Simulation summary

unsaturated bond on a Ge atom bonded to three O atoms, close to the interface of GeO₂ on Ge(001), 3.7 Å into the amorphous GeO2 from interface 2, total charge 0, reaction: Ge• + HCl → Ge-Cl + H / HISS (remark: one path at one site in one model; the released atom ends up bonded, not free; an end point may not be fully relaxed; more than one step, with one saddle converged; not checked against measurements) / energy of the transition state relative to the neutral dangling bond alone and HCl in the gas 1.34 eV
Si dangling orbital (•Si≡Ge2Si) in the near-interface region of HfO₂/SiO₂ on (001)-oriented Si₀.₇₅Ge₀.₂₅ strained to the Si lattice, 0.6 Å into the Si0.75Ge0.25 from interface 4, the lower (001) face of Si0.75Ge0.25 against SiO2, total charge 0, reaction: Si• + HCl → Si-Cl + H / LC-ωPBE (remark: one path at one site in one model; a route with other bond changes is lower; the released atom ends up bonded, not free; not checked against measurements) / energy of the transition state relative to the neutral dangling bond alone and HCl in the gas 2.31 eV